thermal ALD of ZrSi2 on ZrSi2(021) with Si termination (lattice axes c < a < b), ZrF4 then Si3H8, doses: 10 Pa for 2 s then 100 Pa for 10 s, with 5 s purges
functional: a mean-field microkinetic model on RPBE//rev-vdW-DF2 (worse than guessing on published processes)
remark: this model missed its lab check; some by-products' volatility is assumed; no growth of ZrSi2; that may be false, as this functional puts deposition too far uphill
net number of Si atoms deposited per unit area per cycle at 400 °C: 0.0083 atoms/nm²
net number of Zr atoms deposited per unit area per cycle at 400 °C: 0.0084 atoms/nm²

thermal ALD of Ti5Si3 on Si/Ti-terminated Ti5Si3(0001) using Ti(CH3)Cl3 and then SiH3CH3, doses: 10 Pa for 2 s then 100 Pa for 10 s, with 5 s purges
functional: a mean-field microkinetic model on r²SCAN+rVV10//rev-vdW-DF2 (worse than guessing on published processes)
remark: this model missed its lab check; growth from the precursor alone may be false; the model has no sink for the precursor's carbon, so any that stays limits growth; saturation is unsure, as dense layers rebuild the surface; no growth of Ti5Si3, with solid C favoured; that may be false, as this functional puts deposition too far uphill; not yet steady
net number of Si atoms deposited per unit area per cycle at 300 °C: 0.073 atoms/nm²
net number of Ti atoms deposited per unit area per cycle at 300 °C: 0.00 atoms/nm²

thermal ALD of Ni2Si on Ni-terminated δ-Ni2Si(100) (axes b < a < c) from Ni(iPr-amd)2, then SiH4, doses: 10 Pa for 2 s then 100 Pa for 10 s, with 5 s purges, iPr-amd: N,N'-diisopropylacetamidinate
functional: a mean-field microkinetic model on r²SCAN+rVV10//rev-vdW-DF2 (worse than guessing on published processes)
remark: this model missed its lab check; growth from the precursor alone may be false; the model has no sink for the precursor's carbon, so any that stays limits growth; saturation is unsure, as dense layers rebuild the surface; no growth of Ni2Si, with solid C favoured; that may be false, as this functional puts deposition too far uphill
net number of Si atoms deposited per unit area per cycle at 200 °C: 0.020 atoms/nm²

thermal ALD of TiSi2 on Si-terminated C49-TiSi2(021) (axes a < c < b) from TiF4, then SiH4, doses: 10 Pa for 2 s then 100 Pa for 10 s, with 5 s purges
functional: a mean-field microkinetic model on rev-vdW-DF2 (worse than guessing on published processes)
remark: this model missed its lab check; some by-products' volatility is assumed; no growth of TiSi2; that may be false, as this functional puts deposition too far uphill
net number of Si atoms deposited per unit area per cycle at 100 °C: 0.00 atoms/nm²
net number of Ti atoms deposited per unit area per cycle at 100 °C: 0.00 atoms/nm²